Relaxed structures from a DFT study of Ti on Hf's site in a stack of monoclinic HfO2(001) between Ti3AlC(001) electrodes

They can include metastable forms and reference structures, such as a clean host or a free molecule. Learned potentials proposed many of the starting structures, and made any amorphous part.

A periodic cell (Al24C16Hf59O120Ti57, net moment 1.4 μB), relaxed in r2SCAN:
276
Lattice="11.465 0 0 0.1213 11.555 0 -0.1703 -0.0264 27.0617" pbc="T T T"
Al 5.264 0.048 0.006
Al 11 0.039 0.048
Ti 2.587 6.072 0.032
Al 8.371 8.84 0.007
Al 8.283 3.107 0.225
Al 5.429 5.795 0.208
Al 2.526 8.815 0.166
Ti 1.07 1.587 1.826
Ti 6.865 10.226 1.825
Ti 3.902 1.581 1.855
Ti 1.105 4.428 1.877
Ti 9.714 7.32 1.932
C 2.455 0.125 1.958
C 8.199 0.113 2.021
Ti 6.748 1.532 2.011
Ti 9.665 1.545 2.048
C 11.103 3.001 2.048
Ti 3.918 4.412 2.029
Ti 1.063 7.282 2.041
Ti 6.895 7.371 1.983
C 5.422 8.771 1.99
C 11.161 8.776 2.009
Ti 4.033 10.246 2.004
Ti 9.71 10.201 1.974
C 5.369 3.005 2.091
Ti 9.732 4.489 2.129
C 2.53 5.886 2.102
C 8.273 5.891 2.081
Ti 3.996 7.31 2.124
Ti 1.122 10.239 2.064
Ti 6.821 4.459 2.232
Ti 8.115 0.032 4.099
Al 5.329 0.11 4.111
Al 11.067 0.131 4.083
Ti 2.523 0.222 4.065
Al 2.502 2.995 4.129
Ti 11.22 3.045 4.143
Ti 11.079 8.699 4.11
Al 2.566 8.769 4.106
Al 8.289 8.774 4.119
Ti 5.521 8.855 4.098
Ti 5.278 2.912 4.178
Al 8.247 2.981 4.16
Ti 2.454 5.779 4.179
Al 5.398 5.896 4.178
Al 11.136 5.885 4.172
Ti 8.329 5.983 4.214
Ti 1.13 10.226 6.04
Ti 9.664 1.531 6.137
C 2.468 0.111 6.163
C 8.203 0.102 6.184
C 11.096 2.994 6.242
Ti 6.836 4.429 6.202
Ti 3.981 7.336 6.163
C 5.43 8.777 6.178
C 11.153 8.773 6.218
Ti 9.706 10.182 6.166
Ti 4.057 10.271 6.202
Ti 6.728 1.477 6.288
Ti 1.094 1.594 6.276
C 5.384 2.985 6.279
Ti 3.919 4.411 6.282
Ti 9.729 4.482 6.268
C 2.534 5.892 6.287
Ti 1.061 7.288 6.285
Ti 6.892 7.368 6.303
Ti 3.915 1.547 6.386
C 8.262 5.892 6.38
Ti 9.697 7.349 6.418
Ti 6.878 10.21 6.364
Ti 1.097 4.429 6.452
Al 2.557 8.882 8.027
Al 11.035 0.033 8.067
Al 8.272 2.914 8.067
Al 5.397 5.863 8.129
Ti 2.265 -0.008 8.273
Al 5.298 0.064 8.35
Ti 8.284 0.166 8.294
Al 2.577 3.057 8.299
Al 11.09 5.861 8.268
Ti 5.37 8.615 8.264
Ti 11.307 8.959 8.347
Ti 11.095 2.748 8.377
Ti 5.33 3.19 8.36
Ti 2.644 6.157 8.433
Al 8.396 8.942 8.402
Ti 8.276 5.503 8.548
O 3.569 3.204 9.911
O 2.453 0.718 10.021
O 10.318 5.84 9.961
O 8.037 0.932 10.146
O 5.737 8.273 10.132
O 0.23 2.362 10.329
O 11.276 8.586 10.268
O 5.263 11.474 10.293
O 7.585 4.83 10.525
O 2.562 6.724 10.451
Hf 6.411 6.44 10.896
Hf 1.811 8.531 10.885
Hf 4.039 1.55 11.026
Hf 10.948 4.114 10.969
Hf 7.764 2.841 11.115
Hf 8.823 10.94 11.116
Hf 3.203 4.938 11.218
Hf 0.842 0.637 11.266
Hf 10.148 7.35 11.374
Hf 5.427 9.771 11.39
O 5.817 2.507 11.472
O 8.128 7.264 11.62
O 10.392 0.107 11.733
O 1.232 4.68 11.702
O 3.484 9.402 11.675
O 5.095 5.372 12.085
O 9.617 3.095 12.155
O 7.343 10.049 12.242
O 2.735 0.765 12.443
O 0.57 7.607 12.412
O 3.541 3.166 12.544
O 1.238 10.18 12.467
O 8.101 0.914 12.648
O 10.409 5.583 12.585
O 5.845 7.85 12.643
O 9.712 8.77 12.889
O 0.477 1.669 13.045
O 7.385 3.839 13.054
O 2.874 6.05 13.126
O 5.095 10.837 13.168
Hf 9.956 1.242 13.536
Hf 5.413 3.545 13.453
Hf 7.719 8.194 13.502
Hf 3.074 10.459 13.539
Hf 0.876 5.828 13.564
Hf 9.081 4.547 13.899
Hf 4.538 6.843 13.931
Hf 0.009 9.179 13.907
Hf 2.24 2.225 13.992
Hf 6.893 11.511 13.953
O 5.805 1.731 14.246
O 1.291 4.002 14.329
O 8.233 6.395 14.266
O 3.576 8.62 14.284
O 10.583 11.011 14.336
O 10.002 2.882 14.849
O 5.467 5.15 14.825
O 0.914 7.465 14.943
O 7.799 9.803 14.869
O 3.101 0.505 14.975
O 8.474 0.805 15.196
O 3.899 3.11 15.163
O 10.82 5.421 15.177
O 6.268 7.737 15.196
O 1.656 10.028 15.164
O 8.071 4.268 15.712
O 10.352 8.821 15.665
O 1.144 1.903 15.777
O 3.575 6.564 15.81
O 5.917 11.214 15.809
Hf 0.229 3.735 16.144
Hf 7.144 6.06 16.144
Hf 9.485 10.672 16.131
Hf 4.797 1.436 16.164
Hf 2.586 8.33 16.155
Hf 1.649 0.101 16.598
Hf 8.506 2.456 16.562
Hf 3.997 4.705 16.579
Hf 10.884 7.051 16.557
Hf 6.322 9.364 16.564
O 6.528 2.162 16.894
O 1.966 4.469 16.904
O 4.312 9.11 16.898
O 8.88 6.716 16.966
O 11.226 11.309 16.954
O 10.415 2.711 17.484
O 5.879 5.054 17.501
O 1.314 7.321 17.538
O 8.222 9.651 17.516
O 3.555 0.387 17.557
O 8.834 0.565 17.777
O 4.26 2.855 17.761
O 11.166 5.184 17.801
O 6.622 7.496 17.807
O 2.059 9.778 17.829
O 1.28 1.109 18.408
O 8.14 3.537 18.353
O 3.612 5.69 18.439
O 10.516 8.129 18.355
O 5.953 10.324 18.426
Hf 10.73 0.835 18.741
Ti 6.194 3.139 18.695
Hf 1.607 5.443 18.763
Hf 8.505 7.795 18.782
Hf 3.957 10.06 18.789
Hf 3.056 1.833 19.175
Hf 9.863 4.182 19.156
Hf 5.371 6.415 19.181
Hf 0.779 8.754 19.2
Hf 7.677 11.119 19.168
O 6.598 1.342 19.506
O 1.999 3.576 19.495
O 4.358 8.213 19.53
O 11.37 10.589 19.62
O 9.074 6.05 19.69
O 10.77 2.498 20.046
O 1.672 7.08 20.137
O 3.896 0.124 20.156
O 6.315 4.786 20.196
O 8.59 9.419 20.157
O 4.665 2.736 20.349
O 9.261 0.41 20.363
O 7.025 7.367 20.407
O 0.148 5.029 20.45
O 2.47 9.633 20.533
O 8.818 3.86 20.966
O 4.358 6.157 21.048
O 11.146 8.41 21.013
O 6.653 10.813 21.008
O 1.965 1.48 21.081
Hf 5.546 1.037 21.297
Hf 1.017 3.302 21.325
Hf 7.909 5.649 21.421
Hf 3.417 7.929 21.409
Hf 10.294 10.285 21.387
Hf 9.247 2.048 21.705
Hf 4.881 4.308 21.758
Hf 0.234 6.634 21.816
Hf 7.11 9.004 21.806
Hf 2.486 11.228 21.9
O 2.816 3.947 22.104
O 7.293 1.645 22.219
O 5.095 8.743 22.199
O 0.522 10.903 22.369
O 11.13 2.308 22.529
O 9.741 5.947 22.538
O 2.108 6.864 22.67
O 4.249 0.04 22.779
O 9.067 9.218 22.766
O 9.566 0.222 22.934
O 5.046 2.46 22.89
O 6.698 4.624 22.863
O 7.42 7.195 22.955
O 0.566 4.729 23.125
O 2.849 9.343 23.294
O 8.871 3.13 23.587
O 11.324 7.761 23.619
O 4.445 5.328 23.65
O 6.79 10.077 23.674
O 1.948 0.712 23.875
Hf -0.056 0.831 23.943
Hf 2.511 4.879 23.904
Hf 9.298 7.39 24.029
Hf 6.972 2.555 24.058
Hf 4.806 9.802 24.084
Hf 3.783 1.587 24.305
Hf 10.354 4.246 24.253
Hf 6.131 6.196 24.415
Hf 8.653 10.677 24.37
Hf 1.624 8.136 24.473
O 5.319 7.998 24.875
O 7.63 0.821 24.962
O 2.668 3.214 25.021
O 8.138 6.045 25.047
O 11.167 2.575 25.07
O 2.244 6.389 25.175
O 5.364 2.367 25.306
O 10.588 11.238 25.309
O 9.069 8.865 25.422
O 4.301 11.456 25.409
Al 2.406 3.036 26.939
Al 10.878 5.81 26.94
Ti 5.16 8.492 26.909
Ti 2.524 11.442 26.925
Ti 7.907 0.381 26.981
Ti 10.87 3.013 26.964
Ti 7.974 5.704 26.987
Ti 11.011 8.724 26.97
Ti 5.442 3.094 27.057

A periodic cell (Al24C16Hf59O120Ti57, net moment 1.5 μB), relaxed in r2SCAN:
276
Lattice="11.465 0 0 0.1213 11.555 0 -0.1703 -0.0264 27.0617" pbc="T T T"
Al 5.262 0.046 0.005
Al 10.998 0.037 0.049
Ti 2.585 6.073 0.032
Al 8.37 8.845 0.01
Al 8.282 3.106 0.225
Al 5.427 5.795 0.207
Al 2.526 8.815 0.165
Ti 1.067 1.587 1.828
Ti 6.863 10.226 1.826
Ti 3.9 1.58 1.853
Ti 1.102 4.429 1.876
Ti 9.712 7.319 1.931
C 2.453 0.124 1.957
C 8.197 0.113 2.021
Ti 6.746 1.531 2.012
Ti 9.663 1.545 2.05
C 11.101 3.002 2.048
Ti 3.915 4.41 2.029
Ti 1.061 7.282 2.041
Ti 6.894 7.37 1.983
C 5.421 8.771 1.99
C 11.159 8.776 2.011
Ti 4.03 10.244 2.004
Ti 9.708 10.201 1.976
C 5.367 3.005 2.089
Ti 9.73 4.489 2.129
C 2.528 5.886 2.102
C 8.271 5.891 2.081
Ti 3.995 7.309 2.124
Ti 1.121 10.238 2.065
Ti 6.818 4.46 2.231
Ti 8.112 0.031 4.099
Al 5.327 0.109 4.111
Al 11.066 0.131 4.083
Ti 2.521 0.221 4.065
Al 2.5 2.995 4.128
Ti 11.218 3.046 4.144
Ti 11.076 8.697 4.112
Al 2.564 8.767 4.106
Al 8.287 8.773 4.118
Ti 5.519 8.854 4.098
Ti 5.275 2.912 4.176
Al 8.245 2.98 4.16
Ti 2.451 5.778 4.178
Al 5.396 5.896 4.177
Al 11.134 5.885 4.174
Ti 8.329 5.982 4.214
Ti 1.127 10.225 6.039
Ti 9.663 1.53 6.136
C 2.466 0.11 6.162
C 8.202 0.102 6.182
C 11.094 2.994 6.244
Ti 6.832 4.429 6.198
Ti 3.979 7.336 6.163
C 5.428 8.777 6.178
C 11.151 8.771 6.221
Ti 9.704 10.182 6.163
Ti 4.055 10.271 6.201
Ti 6.725 1.476 6.284
Ti 1.092 1.594 6.273
C 5.382 2.984 6.277
Ti 3.917 4.41 6.281
Ti 9.727 4.482 6.272
C 2.532 5.892 6.286
Ti 1.059 7.287 6.287
Ti 6.889 7.367 6.3
Ti 3.912 1.547 6.383
C 8.258 5.892 6.383
Ti 9.695 7.346 6.421
Ti 6.875 10.21 6.36
Ti 1.095 4.43 6.454
Al 2.554 8.882 8.027
Al 11.033 0.032 8.065
Al 8.268 2.91 8.064
Al 5.394 5.86 8.13
Ti 2.262 -0.006 8.271
Al 5.296 0.065 8.348
Ti 8.284 0.163 8.29
Al 2.576 3.057 8.296
Al 11.092 5.861 8.272
Ti 5.369 8.614 8.261
Ti 11.094 2.745 8.378
Ti 5.33 3.184 8.358
Ti 2.641 6.158 8.434
Al 8.391 8.944 8.395
Ti 11.303 8.96 8.35
Ti 8.263 5.494 8.547
O 3.565 3.204 9.909
O 2.452 0.713 10.022
O 10.331 5.842 9.967
O 8.038 0.947 10.141
O 5.739 8.281 10.13
O 0.23 2.359 10.329
O 11.267 8.594 10.275
O 5.264 11.474 10.295
O 7.59 4.844 10.526
O 2.565 6.726 10.453
Hf 6.406 6.446 10.895
Hf 1.808 8.532 10.884
Hf 4.038 1.551 11.023
Hf 10.951 4.112 10.969
Hf 7.762 2.853 11.109
Hf 8.816 10.954 11.11
Hf 3.204 4.939 11.217
Hf 0.841 0.632 11.267
Hf 10.149 7.347 11.377
Hf 5.427 9.773 11.392
O 5.816 2.512 11.466
O 8.128 7.274 11.613
O 10.391 0.104 11.733
O 1.234 4.677 11.703
O 3.483 9.403 11.674
O 5.096 5.373 12.085
O 9.616 3.096 12.152
O 7.347 10.049 12.241
O 2.736 0.764 12.442
O 0.574 7.605 12.411
O 3.541 3.166 12.543
O 1.237 10.179 12.469
O 8.1 0.915 12.646
O 10.411 5.581 12.587
O 5.843 7.85 12.641
O 9.714 8.753 12.907
O 0.476 1.666 13.045
O 7.383 3.841 13.052
O 2.875 6.047 13.127
O 5.096 10.833 13.172
Hf 9.955 1.241 13.535
Hf 5.412 3.544 13.451
Hf 7.72 8.194 13.501
Hf 3.074 10.458 13.54
Hf 0.877 5.826 13.564
Hf 9.081 4.546 13.897
Hf 4.538 6.842 13.931
Hf 0.01 9.177 13.909
Hf 2.24 2.223 13.991
Hf 6.894 11.511 13.953
O 5.805 1.731 14.245
O 1.291 4.001 14.329
O 8.23 6.393 14.263
O 3.574 8.618 14.283
O 10.582 11.01 14.335
O 10.001 2.88 14.848
O 5.467 5.148 14.825
O 0.914 7.464 14.943
O 7.799 9.801 14.87
O 3.101 0.505 14.975
O 8.473 0.804 15.195
O 3.899 3.109 15.162
O 10.82 5.42 15.178
O 6.267 7.736 15.196
O 1.657 10.027 15.166
O 8.07 4.266 15.711
O 10.357 8.823 15.673
O 1.145 1.902 15.777
O 3.575 6.563 15.81
O 5.918 11.214 15.81
Hf 0.229 3.734 16.143
Hf 7.143 6.059 16.143
Hf 9.485 10.671 16.132
Hf 4.797 1.436 16.163
Hf 2.585 8.329 16.155
Hf 1.649 0.1 16.597
Hf 8.506 2.455 16.561
Hf 3.997 4.704 16.579
Hf 10.884 7.049 16.558
Hf 6.322 9.363 16.564
O 6.527 2.162 16.893
O 1.966 4.467 16.904
O 4.311 9.11 16.897
O 8.879 6.715 16.965
O 11.226 11.31 16.954
O 10.414 2.709 17.483
O 5.878 5.053 17.5
O 1.314 7.319 17.539
O 8.222 9.65 17.516
O 3.554 0.386 17.556
O 8.834 0.563 17.777
O 4.259 2.853 17.76
O 11.166 5.182 17.802
O 6.621 7.494 17.808
O 2.058 9.777 17.83
O 1.279 1.108 18.408
O 8.14 3.535 18.353
O 3.611 5.687 18.439
O 10.515 8.125 18.358
O 5.953 10.322 18.426
Hf 10.73 0.834 18.742
Ti 6.194 3.136 18.695
Hf 1.606 5.441 18.763
Hf 8.504 7.794 18.782
Hf 3.956 10.058 18.789
Hf 3.055 1.831 19.175
Hf 9.861 4.181 19.155
Hf 5.371 6.413 19.181
Hf 0.779 8.753 19.201
Hf 7.676 11.118 19.169
O 6.597 1.341 19.506
O 1.997 3.574 19.496
O 4.356 8.211 19.529
O 11.368 10.588 19.62
O 9.072 6.048 19.69
O 10.768 2.497 20.046
O 1.671 7.077 20.137
O 3.895 0.121 20.156
O 6.314 4.783 20.195
O 8.588 9.417 20.157
O 9.26 0.408 20.364
O 4.663 2.733 20.351
O 7.024 7.364 20.407
O 0.146 5.027 20.451
O 2.468 9.631 20.533
O 8.817 3.858 20.966
O 4.358 6.155 21.048
O 11.145 8.409 21.013
O 6.652 10.812 21.008
O 1.965 1.479 21.081
Hf 5.545 1.035 21.299
Hf 1.015 3.3 21.326
Hf 7.906 5.647 21.421
Hf 3.415 7.926 21.41
Hf 10.294 10.284 21.389
Hf 9.247 2.047 21.706
Hf 4.879 4.305 21.758
Hf 0.233 6.631 21.816
Hf 7.109 9.002 21.806
Hf 2.485 11.226 21.899
O 2.814 3.947 22.103
O 7.292 1.644 22.219
O 5.094 8.741 22.199
O 0.521 10.899 22.37
O 11.131 2.301 22.527
O 9.738 5.947 22.538
O 2.105 6.863 22.67
O 4.247 0.038 22.779
O 9.066 9.218 22.765
O 9.565 0.222 22.936
O 5.045 2.457 22.891
O 6.696 4.623 22.862
O 7.418 7.195 22.955
O 0.562 4.726 23.123
O 2.848 9.341 23.294
O 8.871 3.131 23.587
O 11.321 7.76 23.619
O 4.442 5.326 23.651
O 6.788 10.078 23.672
O 1.947 0.709 23.876
Hf -0.057 0.83 23.947
Hf 2.508 4.877 23.904
Hf 9.297 7.389 24.03
Hf 6.972 2.555 24.058
Hf 4.804 9.799 24.083
Hf 3.781 1.584 24.307
Hf 10.35 4.25 24.257
Hf 6.126 6.196 24.414
Hf 8.649 10.676 24.37
Hf 1.62 8.136 24.475
O 5.322 8 24.876
O 7.629 0.82 24.962
O 2.666 3.212 25.02
O 8.132 6.046 25.048
O 11.164 2.574 25.068
O 2.235 6.386 25.174
O 5.362 2.368 25.305
O 10.585 11.235 25.31
O 9.061 8.863 25.421
O 4.303 11.452 25.408
Al 2.403 3.035 26.939
Al 10.875 5.809 26.938
Ti 5.16 8.491 26.912
Ti 2.52 11.442 26.926
Ti 7.905 0.38 26.981
Ti 10.869 3.012 26.962
Ti 7.973 5.699 26.986
Ti 11.011 8.723 26.971
Ti 5.442 3.092 27.057

A periodic cell (Al24C16Hf59O120Ti57, net moment 2.4 μB), relaxed in HSE06:
276
Lattice="11.465 0 0 0.1213 11.555 0 -0.1703 -0.0264 27.0617" pbc="T T T"
Al 5.249 0.06 0.022
Ti 5.606 3.122 0.005
Ti 2.579 6.074 0.05
Al 8.384 8.832 0.029
Al 10.983 0.028 0.057
Al 8.267 3.118 0.229
Al 5.41 5.798 0.229
Al 2.517 8.81 0.186
Ti 1.056 1.587 1.833
Ti 6.854 10.229 1.815
Ti 3.887 1.581 1.854
Ti 1.092 4.426 1.876
Ti 9.706 7.317 1.938
C 2.441 0.13 1.986
C 8.189 0.114 2.034
Ti 6.735 1.529 2.002
Ti 9.65 1.548 2.041
Ti 3.901 4.411 2.036
Ti 1.049 7.282 2.046
Ti 6.882 7.376 1.997
C 5.41 8.774 2.011
C 11.147 8.778 2.043
Ti 9.698 10.206 1.988
Ti 4.026 10.257 2.007
C 5.357 3.006 2.087
C 11.09 3 2.052
Ti 9.721 4.489 2.111
C 2.518 5.886 2.099
C 8.261 5.893 2.092
Ti 3.978 7.315 2.134
Ti 1.115 10.243 2.074
Ti 6.805 4.464 2.231
Ti 8.094 0.033 4.096
Al 5.319 0.115 4.111
Al 11.055 0.137 4.089
Ti 2.52 0.226 4.074
Al 2.484 2.997 4.127
Al 8.24 2.984 4.15
Ti 11.207 3.059 4.139
Ti 11.062 8.692 4.125
Al 2.555 8.77 4.11
Al 8.275 8.773 4.126
Ti 5.512 8.873 4.104
Ti 5.25 2.911 4.159
Ti 2.423 5.773 4.165
Al 5.383 5.901 4.172
Al 11.119 5.881 4.172
Ti 8.339 5.976 4.21
Ti 1.124 10.221 6.038
Ti 9.65 1.536 6.137
C 2.455 0.116 6.163
C 8.191 0.104 6.174
C 5.374 2.985 6.234
C 11.078 3 6.228
Ti 6.823 4.431 6.175
Ti 3.968 7.34 6.151
C 5.417 8.78 6.179
C 11.139 8.773 6.224
Ti 9.693 10.184 6.159
Ti 4.047 10.276 6.195
Ti 6.714 1.481 6.266
Ti 1.081 1.602 6.261
Ti 3.905 4.405 6.284
Ti 9.712 4.486 6.298
C 2.522 5.89 6.263
Ti 1.052 7.29 6.275
Ti 6.878 7.368 6.29
Ti 6.859 10.219 6.349
Ti 3.903 1.555 6.388
Ti 1.076 4.437 6.449
C 8.246 5.898 6.357
Ti 9.695 7.337 6.433
Al 11.033 0.032 8.043
Al 8.235 2.903 8.041
Al 2.546 8.886 8.008
Al 5.387 5.865 8.109
Ti 5.355 8.607 8.248
Ti 2.255 -0.002 8.261
Al 5.298 0.077 8.344
Ti 8.286 0.155 8.269
Al 2.549 3.051 8.275
Ti 5.262 3.158 8.334
Al 11.094 5.877 8.261
Ti 11.309 8.963 8.338
Ti 11.085 2.754 8.359
Ti 2.646 6.14 8.411
Al 8.375 8.949 8.369
Ti 8.269 5.52 8.532
O 3.557 3.225 9.904
O 2.445 0.726 10
O 10.363 5.83 9.975
O 8.058 0.974 10.119
O 5.767 8.293 10.102
O 0.21 2.352 10.303
O 11.274 8.568 10.252
O 5.27 11.449 10.294
O 2.557 6.715 10.426
O 7.574 4.834 10.517
Hf 6.415 6.449 10.882
Hf 1.811 8.523 10.88
Hf 4.062 1.558 10.979
Hf 10.961 4.103 10.967
Hf 7.743 2.862 11.112
Hf 8.812 10.983 11.101
Hf 3.21 4.945 11.219
Hf 0.848 0.63 11.252
Hf 10.16 7.337 11.375
Hf 5.437 9.76 11.394
O 5.82 2.481 11.545
O 8.141 7.271 11.61
O 10.397 0.097 11.733
O 1.24 4.669 11.706
O 3.493 9.381 11.674
O 9.608 3.1 12.141
O 5.101 5.377 12.075
O 7.361 10.049 12.239
O 2.748 0.762 12.419
O 0.579 7.602 12.406
O 3.545 3.172 12.538
O 1.25 10.169 12.462
O 8.114 0.903 12.645
O 10.425 5.57 12.587
O 5.859 7.842 12.628
O 9.728 8.727 12.917
O 0.485 1.668 13.025
O 7.388 3.847 13.053
O 2.884 6.052 13.112
O 5.109 10.823 13.168
Hf 9.968 1.236 13.53
Hf 5.417 3.53 13.455
Hf 7.735 8.19 13.496
Hf 3.087 10.459 13.528
Hf 0.888 5.822 13.561
Hf 9.085 4.545 13.899
Hf 4.547 6.843 13.93
Hf 0.019 9.177 13.911
Hf 2.25 2.222 13.977
Hf 6.901 11.508 13.959
O 5.823 1.728 14.271
O 1.304 4 14.333
O 8.237 6.389 14.268
O 3.587 8.619 14.288
O 10.59 11.006 14.337
O 10.005 2.879 14.843
O 5.467 5.151 14.827
O 0.917 7.464 14.94
O 7.803 9.798 14.871
O 3.103 0.507 14.965
O 8.488 0.798 15.195
O 3.911 3.101 15.161
O 10.836 5.415 15.179
O 6.278 7.732 15.192
O 1.674 10.024 15.161
O 8.077 4.262 15.71
O 10.372 8.824 15.675
O 1.149 1.897 15.76
O 3.573 6.556 15.797
O 5.92 11.204 15.806
Hf 0.24 3.726 16.139
Hf 7.149 6.052 16.14
Hf 2.595 8.325 16.15
Hf 9.494 10.665 16.132
Hf 4.807 1.43 16.164
Hf 1.653 0.1 16.594
Hf 8.51 2.45 16.566
Hf 4.001 4.701 16.581
Hf 10.888 7.045 16.56
Hf 6.327 9.357 16.568
O 6.536 2.15 16.909
O 1.973 4.46 16.912
O 4.319 9.098 16.908
O 8.885 6.715 16.968
O 11.234 11.311 16.957
O 10.419 2.709 17.483
O 5.879 5.055 17.503
O 1.315 7.32 17.539
O 8.223 9.65 17.519
O 3.554 0.385 17.556
O 8.847 0.557 17.778
O 4.271 2.849 17.761
O 11.177 5.177 17.803
O 6.633 7.49 17.807
O 2.069 9.773 17.829
O 1.286 1.115 18.399
O 8.151 3.53 18.352
O 3.618 5.696 18.43
O 10.522 8.12 18.358
O 5.958 10.329 18.42
Hf 10.739 0.836 18.74
Ti 6.206 3.13 18.695
Hf 1.615 5.444 18.761
Hf 8.513 7.791 18.781
Hf 3.965 10.06 18.787
Hf 3.061 1.835 19.178
Hf 9.866 4.183 19.159
Hf 5.376 6.416 19.186
Hf 0.784 8.754 19.202
Hf 7.68 11.121 19.174
O 6.612 1.344 19.527
O 2.01 3.58 19.507
O 4.368 8.216 19.543
O 11.372 10.586 19.62
O 9.073 6.044 19.693
O 10.769 2.498 20.053
O 1.672 7.08 20.143
O 3.893 0.126 20.159
O 6.308 4.785 20.2
O 8.588 9.418 20.162
O 9.27 0.407 20.366
O 4.674 2.726 20.361
O 7.035 7.361 20.41
O 0.156 5.028 20.452
O 2.479 9.628 20.538
O 8.822 3.858 20.968
O 4.357 6.152 21.044
O 11.149 8.408 21.012
O 6.652 10.807 21.005
O 1.96 1.479 21.073
Hf 5.552 1.033 21.307
Hf 1.022 3.301 21.325
Hf 7.911 5.645 21.426
Hf 3.419 7.922 21.409
Hf 10.296 10.278 21.384
Hf 9.241 2.046 21.712
Hf 4.881 4.303 21.767
Hf 0.227 6.632 21.822
Hf 7.113 9.001 21.813
Hf 2.489 11.233 21.898
O 2.82 3.939 22.117
O 7.294 1.643 22.239
O 5.095 8.739 22.214
O 0.524 10.901 22.364
O 11.122 2.326 22.55
O 9.738 5.961 22.545
O 2.103 6.868 22.681
O 4.246 0.039 22.784
O 9.066 9.226 22.773
O 9.573 0.22 22.933
O 5.052 2.455 22.908
O 6.692 4.636 22.871
O 7.427 7.193 22.957
O 0.578 4.73 23.115
O 2.852 9.336 23.313
O 8.87 3.129 23.592
O 4.441 5.34 23.647
O 11.325 7.766 23.625
O 6.791 10.084 23.668
O 1.951 0.714 23.854
Hf -0.054 0.811 23.936
Hf 2.517 4.884 23.91
Hf 6.973 2.555 24.082
Hf 9.299 7.385 24.055
Hf 4.813 9.804 24.084
Hf 10.396 4.184 24.249
Hf 3.778 1.584 24.326
Hf 6.122 6.217 24.422
Hf 8.658 10.68 24.375
Hf 1.619 8.126 24.475
O 5.315 8.017 24.901
O 7.632 0.814 24.983
O 2.669 3.22 25.022
O 11.174 2.529 25.092
O 8.084 6.13 25.107
O 2.234 6.383 25.197
O 5.36 2.365 25.324
O 10.6 11.22 25.302
O 9.028 8.88 25.417
O 4.308 11.445 25.409
Al 10.851 5.8 26.927
Ti 5.166 8.51 26.935
Ti 2.512 11.46 26.947
Ti 7.889 0.384 27
Al 2.396 3.035 26.952
Ti 10.869 3.007 26.972
Ti 7.933 5.714 27.016
Ti 11.039 8.723 27.023
